Computed values

At the r2SCAN level, orthorhombic La-Fe-Sn compound La$_4$FeSn (space group Immm) shows a heat of formation of -0.3 eV/atom.

At the r2SCAN level, tetragonal Ti-Mo-Al compound Ti$_2$MoAl (space group P4/mmm) shows a heat of formation of -0.4 eV/atom.

According to r2SCAN+U, orthorhombic SnTaV$_2$O$_8$ (tin tantalum vanadium oxide) (space group Cmmm) has a heat of formation of -2.5 eV/atom.

According to r2SCAN, monoclinic Ti-Pt-Zn compound Ti$_4$Pt$_2$Zn$_5$ (space group P2/m) has a heat of formation of -0.5 eV/atom.

At the r2SCAN level, orthorhombic V-Rh-Pt compound VRhPt (space group Cmcm) shows a heat of formation of -0.5 eV/atom.

At the r2SCAN level, orthorhombic Nb-W-Mo compound NbWMo$_2$ (space group Immm) shows a heat of formation of -0.1 eV/atom.

According to r2SCAN, tetragonal Ca-Mn-Sn compound CaMnSn (space group P4/nmm) has a heat of formation of -0.5 eV/atom.

At the r2SCAN+rVV10 level, orthorhombic Ca-Pd-Bi compound CaPd$_2$Bi$_3$ (space group Pmc2$_1$) shows a heat of formation of -0.5 eV/atom.

According to r2SCAN+rVV10, trigonal Li$_2$CeBr$_6$ (lithium cerium bromide) (space group P$\bar{3}$1c) has a heat of formation of -1.7 eV/atom.

According to r2SCAN, orthorhombic Cs$_2$PbO$_3$ (cesium lead oxide) (space group Cmcm) has a heat of formation of -1.4 eV/atom.

At the r2SCAN level, tetragonal Ti-Mn-Rh compound Ti$_4$MnRh$_5$ (space group P4/mmm) shows a heat of formation of -0.8 eV/atom.

According to r2SCAN, Sr2Ag2Al (space group Fdd2) has a heat of formation of -0.3 eV/atom.

At the r2SCAN+rVV10 level, monoclinic C$_5$H$_{13}$ClN$_2$O (space group P2$_1$) shows a heat of formation of -0.4 eV/atom.

At the r2SCAN+rVV10 level, monoclinic Na$_2$PmYTe$_4$ (sodium promethium yttrium telluride) (space group P2/m) shows a heat of formation of -1.6 eV/atom.

At the r2SCAN+U level, orthorhombic Cu$_2$PaF$_8$ (copper protactinium fluoride) (space group Fmm2) shows a heat of formation of -2.9 eV/atom.

At the r2SCAN level, monoclinic NaErSi$_2$O$_6$ (space group C2/c) shows a heat of formation of -3.2 eV/atom.

At the r2SCAN+rVV10 level, CsRu(NH3)6(ClO4)2Cl2 (space group R-3) shows a heat of formation of -0.5 eV/atom.

At the r2SCAN+rVV10 level, monoclinic TlBaVSe$_4$ (thallium barium vanadium selenide) (space group P2$_1$/m) shows a heat of formation of -1.2 eV/atom.

According to r2SCAN, hexagonal Sr-Mg-Ag compound SrMgAg$_2$ (space group P6$_3$/mmc) has a heat of formation of -0.2 eV/atom.

According to r2SCAN, monoclinic Ba$_4$Pd$_4$Si$_3$ (barium palladium silicide) (space group C2/c) has a heat of formation of -0.7 eV/atom.

At the r2SCAN level, tetragonal W-Pd-Pt compound WPdPt$_6$ (space group P4/mmm) shows a heat of formation of -0.2 eV/atom.

At the r2SCAN level, monoclinic Sc$_4$SbAsSe$_2$ (space group P2/m) shows a heat of formation of -1.6 eV/atom.

According to r2SCAN, rhombohedral Ca-Ag-Ga compound CaAg$_2$Ga (space group R$\bar{3}$m) has a heat of formation of -0.2 eV/atom.

According to r2SCAN, Nd3Ir4Sn13 (space group Pm-3n) has a heat of formation of -0.5 eV/atom.

At the r2SCAN level, orthorhombic Ti-V-Al compound Ti$_2$VAl (space group Cmcm) shows a heat of formation of -0.3 eV/atom.

At the r2SCAN level, Y2FePt3Ge4 (space group P-4m2) shows a heat of formation of -0.8 eV/atom.

According to r2SCAN, tetragonal Sc-Ir-Ga compound ScIr$_2$Ga (space group P4/mmm) has a heat of formation of -0.8 eV/atom.

According to r2SCAN, orthorhombic Mg-Pd-Au compound MgPd$_2$Au$_5$ (space group Pbam) has a heat of formation of -0.3 eV/atom.

At the r2SCAN+rVV10 level, C12H19NO3 (space group P1) shows a heat of formation of -0.3 eV/atom.

According to r2SCAN+rVV10, nitronium nitrate (dinitrogen pentoxide) has a heat of formation of -0.2 eV/atom. Experimentally, it has a formation enthalpy of -43.1 kJ/mol (solid, 298 K).

At the r2SCAN level, Pd13Zn2 (space group P-1) shows a heat of formation of -0.2 eV/atom.

At the r2SCAN+U level, orthorhombic Co$_2$PaOsO$_8$ (cobalt protactinium osmium oxide) (space group Cmmm) shows a heat of formation of -2.0 eV/atom.